DFT results

We ran DFT-PBEsol on monoclinic Ca2SiO4 (calcium orthosilicate) (P21/c, #14) (-4.5% strain along the [100] axis, no transverse cell relaxation) (remark: doubtful) and found that its mh* (harmonic average over directions) is 5.138 mₑ. We ran DFT-PBEsol on tetragonal Co3Pd (P4/mmm, #123) and found that its intraband plasma frequency ωp (E ∥ c) is 5.973 eV, its product of resistivity and electron mean free path, averaged over directions is 5.957 10⁻¹⁶ Ω m², its basal-plane ρλ is 5.286 10⁻¹⁶ Ω m² and its c-axis resistivity scaling figure of merit (ρ0λ) is 7.986 10⁻¹⁶ Ω m². We ran DFT-r2SCAN on monoclinic Ti2CuAl3 (Cm, #8) (biaxially strained by +1.5% in the (010) plane) and found that its mean density of states in a window of roughly ±0.2 eV centred on EF is 0.694 states/eV per atom, its total energy per atom referenced to zero strain is 3.497 meV/atom and its average of the two in-plane principal stresses (tension taken as positive) is 2.401 GPa. We ran SCAN on tetragonal AlB3N4 (P-4m2, #115) (biaxially strained by -3% in the (110) plane) and found that its V/N is 7 Å³/atom. We ran PBE+D3 on hexagonal InGaS2 (P-6m2, #187) and found that its stiffness matrix element C13 is 13.84 GPa, its stiffness matrix element C33 is 33.60 GPa, its stiffness matrix element C44 is 12.40 GPa and its Voigt-Reuss-Hill Poisson ratio ν_VRH is 0.243. We ran DFT-PBEsol on TaMo3 (P4/mmm) (on the lattice of WMo3) (remark: doubtful) and found that its intraband plasma frequency ωp (E ∥ c) is 8.057 eV. We ran DFT-PBEsol on half-Heusler NiZnSb (in the NiMnSb lattice) and found that its mean distance to the closest neighbouring atom is 2.518 Å and its Zn-site bond length averaged over the 4 nearest neighbours is 2.518 Å. We ran DFT (LDA) on trigonal GeSi3O8 (P3, #143) (uniaxial strain ∥ [0001]: -0.8%) and found that its electron band mass is 1.38 mₑ. When trigonal Sn3SSeTe (P3m1, #156) is calculated with DFT-r2SCAN, the ρ_calc is 5.803 g/cm^3, the mean distance to the closest neighbouring atom is 2.906 Å, the lattice parameter a is 4.275 Å, the cell parameter along the c axis is 10.75 Å and the Sn-site bond length averaged over the 6 nearest neighbours is 3.060 Å. When Mg2ZnCdO4 (P-4m2) (-2% uniaxial strain along [110]) is calculated with DFT-PBEsol, the average lateral strain is 0.883 %. We ran rVV10 on Ge2Si3C3Sn2 (R3m) (remark: doubtful: it includes the strain energy of another functional's geometry) and found that its E_f is 0.4 eV atom⁻¹. When orthorhombic VNbO4 (Cmmm, #65) (+2.4% strain along the [100] axis, no transverse cell relaxation) is calculated with DFT-PBEsol, the net magnetic moment μ is 0.3 Bohr magnetons per atom.